DFT results

Mg$_{2}$Pt$_{9}$Au in P4/mmm
functional: r2SCAN+SOC
density of states N(E) averaged over approximately E$_{F}$ ± 0.4 eV: 0.743 states/eV per atom

Cu$_{3}$IrIn$_{8}$ in Pm$\bar{3}$m, at 3 GPa
functional: DFT (PBEsol)
remark: doubtful
density of states N(E) averaged over approximately E$_{F}$ ± 0.4 eV: 0.403 states/eV per atom

Ta$_{2}$IrNi$_{8}$ in C2/m, +0.75% biaxial strain in the (001) plane
functional: DFT (PBEsol)
density of states N(E) averaged over approximately E$_{F}$ ± 0.4 eV: 1.024 states/eV per atom
total energy per atom referenced to zero strain: 1.601 meV per atom
average in-plane stress (tensile positive): 2.831 GPa

FePtPd$_{3}$Ir$_{3}$ in Pmm2, spins up-up-down
functional: TM
density of states N(E) averaged over approximately E$_{F}$ ± 0.4 eV: 1.104 states/eV per atom
degree of spin polarisation around E$_{F}$: 1.30 %
largest atomic spin magnetic moment: 3.026 Bohr magnetons
energy relative to the FM-initialized state: -24.87 meV per Fe atom

Ta$_{2}$Ir$_{12}$AlGa in I4/mmm, on the lattice of Ta2Co12AlGa
functional: DFT (PBEsol)
density of states N(E) averaged over approximately E$_{F}$ ± 0.4 eV: 0.496 states/eV per atom

Ti$_{3}$Ru$_{2}$Ir in I4/mmm, I4/mmm order with 56% unlike pairs
functional: DFT (PBEsol)
density of states N(E) averaged over approximately E$_{F}$ ± 0.4 eV: 0.891 states/eV per atom
total energy with respect to the P4/mmm-ordered phase: -4.701 meV per atom

SrMoW$_{5}$S$_{8}$ in P1
functional: DFT (PBEsol)
density of states N(E) averaged over approximately E$_{F}$ ± 0.4 eV: 0.518 states/eV per atom

ScZrP$_{2}$ in R$\bar{3}$m
functional: DFT (PBEsol)
density of states N(E) averaged over approximately E$_{F}$ ± 0.4 eV: 0.355 states/eV per atom

Sb$_{3}$Se$_{4}$ in P6$_{3}$/m
functional: r2SCAN+SOC
density of states N(E) averaged over approximately E$_{F}$ ± 0.4 eV: 0.426 states/eV per atom

Zr8In4GaSn3 in I4/mmm, on the lattice of Zr8In4Al3Ga
functional: vdW-DF3-opt2
density of states N(E) averaged over approximately E$_{F}$ ± 0.4 eV: 0.581 states/eV per atom

Pd$_{7}$Ag$_{4}$ in C2/m
functional: DFT (r2SCAN)
density of states N(E) averaged over approximately E$_{F}$ ± 0.4 eV: 0.898 states/eV per atom

Pb$_{3}$Nb$_{2}$SnO$_{9}$ in P$\bar{3}$m1
functional: DFT (PBEsol)
density of states N(E) averaged over approximately E$_{F}$ ± 0.4 eV: 0.351 states/eV per atom